Calculated properties

orthorhombic InPbSn₂Ti₈ (No. 44) was studied in DFT-LDA (remark: doubtful: it includes the strain energy of another functional's geometry), where its formation energy referenced to the P6̄m2 phases of Ti₄PbSn and Ti₄InSn equals -3.607 meV atom⁻¹.
Within WC, Mn5Si3-type Si₃Ti₅ is found to have a DOS near E_F (about ±0.4 eV) of 0.714 states/eV per atom.